Computed values

the reaction NiCp(NO)* → Ni(Cp)* + NO* on Al/Ni-terminated NiAl(110) precovered with 4.3 C2H5 per nm² (supercell area of 0.94 nm²) was studied in rev-vdW-DF2 (remark: this method missed its lab check on clean surfaces' barriers; the layer rearranges into a higher form than its reference, and a lower one may exist; the barrier may be too high, as the path starts above the reactants' lowest state), where its activation energy (Ea) relative to the adsorbed reactant state equals 0.80 eV. the HCOOH* → HCO* + OH* step on acac-precovered Mo(321) (1.8 acac nm⁻²) (1.67 nm² cell, acac: acetylacetonate) was studied in optB88-vdW//rev-vdW-DF2 (remark: the same calculation in rev-vdW-DF2 missed its lab check on clean surfaces' barriers; the layer has a lower arrangement that the search missed), where its activation energy (Ea) relative to the adsorbed reactant state equals 0.27 eV and its reverse reaction barrier with respect to separately adsorbed products equals 2.10 eV. Within optB88-vdW//rev-vdW-DF2, N2O* → N2* + O* on Ru(0001) precovered with 1.3 hfac nm⁻² (1.59 nm² cell, hfac: hexafluoroacetylacetonate) (remark: the same calculation in rev-vdW-DF2 missed its lab check on clean surfaces' barriers) is found to have an activation energy (Ea) relative to the adsorbed reactant state of 0.08 eV, a reverse reaction barrier with respect to separately adsorbed products of 3.21 eV and an energy of the activated complex relative to the reactant in the gas phase of -1.10 eV. Ir(CH2CHCH2)3* → Ir(CH2CHCH2)2(CH2CCH2)* + H* on Ir(111) already carrying 5.6 × 10¹⁴ CO/cm² (supercell area of 1.61 nm²) was studied in RPBE//rev-vdW-DF2 (remark: the barrier may be too low, as DFT didn't follow the whole path; the reactant is unbound in this method, so this means little), where its activation energy (Ea) relative to the adsorbed reactant state equals 1.07 eV. Within r2SCAN+rVV10//rev-vdW-DF2, the reaction SiH4* → SiH3* + H* on Si-terminated MnP-type RhSi(011) (axes b < a < c) precovered with 4.4 CH2CHCH2 per nm² (supercell area of 1.58 nm²) (remark: the same calculation in rev-vdW-DF2 missed its lab check on clean surfaces' barriers; the saddle has no imaginary mode on a rigid slab; the saddle is mainly another motion than the bond's breaking) is found to have an activation energy (Ea) relative to the adsorbed reactant state of 0.72 eV, a reverse reaction barrier with respect to separately adsorbed products of 1.94 eV and an energy of the activated complex relative to the reactant in the gas phase of 0.48 eV. the surface reaction CNH2* → CNH* + H* over θ-CuAl2(101) (Al/Cu termination) was studied in optB88-vdW//rev-vdW-DF2 (remark: the same calculation in rev-vdW-DF2 missed its lab check), where its activation energy (Ea) relative to the adsorbed reactant state equals 1.00 eV. Within rev-vdW-DF2, Al(C2H5)2(acac)* → Al(C2H5)2* + acac* on RuAl(110) (Al/Ru termination) (acac: acetylacetonate) (remark: this method missed its lab check) is found to have an activation energy (Ea) relative to the adsorbed reactant state of 0.68 eV and an energy of the activated complex relative to the reactant in the gas phase of -1.86 eV. the dissociation of adsorbed Ta(CH3OH)(CH3O)3(NH) to adsorbed Ta(CH3O)3(NH) and CH3OH on N-terminated ε-TaN(10-11) was studied in optB88-vdW//rev-vdW-DF2 (remark: the same calculation in rev-vdW-DF2 missed its lab check), where its activation energy (Ea) relative to the adsorbed reactant state equals 0.30 eV. the reaction AlH3(N(CH3)3)* → AlH2(N(CH3)3)* + H* on Al-terminated Al3Ta(110) precovered with 7.2 Br per nm² (1.4 nm² cell) was studied in optB88-vdW//rev-vdW-DF2 (remark: the same calculation in rev-vdW-DF2 missed its lab check on clean surfaces' barriers; the surface itself rearranges; the layer has a lower arrangement that the search missed; may include a further rebuilding of the surface), where its activation energy (Ea) relative to the adsorbed reactant state equals 1.00 eV. N2H4(a) → NH2NH(a) + H(a) on the Rh(111) surface with a preadsorbed fluorine density of 11.9 atoms/nm² (supercell area of 1.01 nm²) was studied in optB88-vdW//rev-vdW-DF2 (remark: the same calculation in rev-vdW-DF2 missed its lab check on clean surfaces' barriers; a lower path, on which other bonds change too, may exist), where its activation energy (Ea) relative to the adsorbed reactant state equals 2.49 eV, its reverse reaction barrier with respect to separately adsorbed products equals 1.25 eV and its change in transition-state energy from the clean surface, with both energies relative to the gas equals -0.10 eV. Within optB88-vdW//rev-vdW-DF2, the reaction SiClCH3* → SiCH3* + Cl* on Ni/Si-terminated NiSi(010) (axes b < a < c) (remark: the same calculation in rev-vdW-DF2 missed its lab check; the surface itself rearranges; the barrier may be too low, as DFT didn't follow the whole path) is found to have an activation energy (Ea) relative to the adsorbed reactant state of 0.41 eV. Within optB88-vdW//rev-vdW-DF2, Si2H6* scission to SiH3SiH2* + H* over Ni-terminated δ-phase Ni2Si (100) (lattice axes b < a < c) carrying 2.9 preadsorbed PF3 per nm² (supercell area of 1.05 nm²) (remark: the same calculation in rev-vdW-DF2 missed its lab check on clean surfaces' barriers; the layer rearranges into a higher form than its reference, and a lower one may exist; it may split as it lands) is found to have an activation energy (Ea) relative to the adsorbed reactant state of 0.04 eV.